At the LAK on r2SCAN geometries level, a Zn atom (bonded to 4 O at 1.85 to 2.09 Å) in amorphous InGaZnO4 (cooled at 3 K/ps) (defect-free, quenched sample 5) (remark: such values missed their lab check; a learned potential made the glass) shows a C_Q (e²qQ/h) of ⁶⁷Zn of 26.8 MHz.
At the scalar-relativistic LDA level, a neutral V atom interacting with a neutral Mn atom in vacuum (lowest electronic state found, spin-unrestricted) (remark: unlike r2SCAN's) shows a net number of unpaired spins at a separation of 0.5 Å of 0.00.
At the rev-vdW-DF2 level, Ge-substituted C54-TiSi2(111) (Si-terminated, one Si → Ge, site depth 3.1 Å) (axes a < b < c) (remark: the clean surface is partly reconstructed) shows a height of Ge relative to the top atomic plane of the clean surface of -3.09 Å, an off-center displacement of Ge of 0.03 Å, a shortest d(Ge–Si) of 2.56 Å, a shortest d(Ge–Ti) of 2.56 Å, a Bader charge on Ge of -0.57 e and a maximum displacement of the host atoms of 0.08 Å.
At the PBE0-D3(BJ)/SMD//B3LYP-D4 level, the aqueous cleavage of the Si-O bond of SiF3-OSi(OSiH3)3 (a cluster model of SiO2) by HF2⁻ (3 further explicit waters, etchant at 1 mol/L, associative path) (remark: this method missed its lab check; rough, as its top isn't a saddle) shows a Gibbs energy of activation at 25 °C taken as the largest increase from the reactants or any preceding minimum of 33.0 kJ mol⁻¹ and a lg(k/s⁻¹) per bond from Eyring theory at 25 °C and c(etchant) = 1 mol/L of 7.0.
At the r2SCAN ΔSCF on r2SCAN+rVV10 geometries level, a Sn atom (bonded to 4 F, and to 2 O of the surface) of intact adsorbed SnF4 on hydroxylated α-Al2O3 (0001) facet with bridge-bonded OH at a surface concentration of 15.3/nm² (coverage 0.73 per nm²) (remark: its lab check passed, but had no case like this; its calibration, in a metal, may not carry over; at best metastable, as a reacted form is lower; a bond of the surface opens) shows a Sn 3d5/2 core-level binding energy (CLBE, from the surface's pre-adsorption vacuum level, aligned to one measured peak) of 491.21 eV.
At the scalar-relativistic LDA level, an isolated pair of neutral Cd and In atoms (lowest electronic state found, relative to the separate atoms) (remark: not checked against measurements) shows a pair potential V(r) at r = 0.8 Å of 652.6 eV, a pair potential V(r) at r = 0.9 Å of 410.8 eV, a pair potential V(r) at r = 1 Å of 266.4 eV, a pair potential V(r) at r = 1.1 Å of 175.0 eV, a pair potential V(r) at r = 1.2 Å of 114.1 eV and a pair potential V(r) at r = 1.3 Å of 73.74 eV.
According to rev-vdW-DF2, on Co(0001), the step SiH3OC(CH3)(CHC(CH3)(O))(a) → acac(a) + SiH3(a) (acac: acetylacetonate) (remark: this method missed its lab check; the path may rise further; it probably has a faster way to split; only an estimate, as no saddle converged; further bonds break past the saddle) has a transition-state energy relative to the gas-phase reactant of -0.80 eV.
At the rev-vdW-DF2 level, hexafluorobutadiene adsorbed on bare Rh(111) (coverage 1.01 per nm², intact) shows a shortest bond from adsorbate C to surface Rh of 2.04 Å.
According to RPBE//r2SCAN+rVV10, the etch step *ReF3 + *F → ReF4(g) (the Re is an adatom, and takes F from the terrace) on Re(0001) with its terrace covered by 1.0 F per nm² (1.05 nm² cell) (remark: not checked against measurements; a higher saddle may lie on the way; the open-shell product is less sure) has a maximum energy climb along the path through desorption, from any state to a later one of 2.73 eV.
According to ωB97X-D3(BJ), gaseous SiClBr3⁻ (doublet, anion of: tribromochlorosilane) has a max. bond angle Br-Si-Cl of 103 degrees.
According to rev-vdW-DF2, Ni-substituted CoSi2(110) (one Co replaced in the terminating Co/Si plane) has a height of Ni relative to the top atomic plane of the clean surface of 0.02 Å, an off-center displacement of Ni of 0.03 Å, a shortest d(Ni–Si) of 2.32 Å, a Bader charge on Ni of -0.69 e and a maximum displacement of the host atoms of 0.08 Å.
At the PBEsol (partly with r2SCAN force constants) + T-matrix and Boltzmann transport level, C_Mg in MgO (charge +2, C relaxed off the site, no free-carrier scattering, 1e20 defects/cm³) (remark: the same calculation in r2SCAN missed its lab check on dopants that give free carriers; the defect's scattering is probably a little low) shows a lattice thermal conductivity (LTC) at T = 200 K of 50.1 W/mK, a lattice thermal conductivity (LTC) at T = 400 K of 27.8 W/mK and a lattice thermal conductivity (LTC) at T = 600 K of 19.2 W/mK.
At the ωB97M-V//ωB97X-D3(BJ) level, gaseous CoBr(CO)3 (name: bromotricarbonylcobalt) (remark: not checked against measurements; a ground state's spin is unsure) shows a vertical IE of 8.82 eV, an adiabatic ionization energy of 8.39 eV and an electron affinity E(optimized neutral) − E(optimized anion) of 1.77 eV.
At the HSE06 on r2SCAN geometries level, a Ga atom (bonded to 4 O at 1.82 to 1.87 Å) (the lower in coupling of 2 such) in amorphous mixed oxide of indium, gallium and zinc in the atomic proportions 1:2:1 (defect-free, quenched sample 3) (remark: such values missed their lab check; a learned potential made the glass) shows a gallium-71 quadrupolar coupling C_Q of -10.8 MHz.
According to HSE06, Cl_Si in Si (net spin 1 μB at charge +2 and 0 μB at charge +1) (remark: the spin is unsure; may be a broken-symmetry spin state; such values missed their lab check) has an emission FWHM at 0 K for electron capture in charge state +2 of 0.07 eV.
According to r2SCAN, S solute at the Ir(111)∥bcc-Ta(110) CSL interface (one solute atom per 0.77 nm², matched at 6:5 surface cells, rotated by 19.5°, Ta strained by 0.8% and -1.3%) (remark: not checked against measurements; an idealized interface, with no sites tried inside the Ta; the conductor would break within itself first) has an E(solute on Ta fracture surface) − E(substitutional solute in bulk Ir) of -6.26 eV.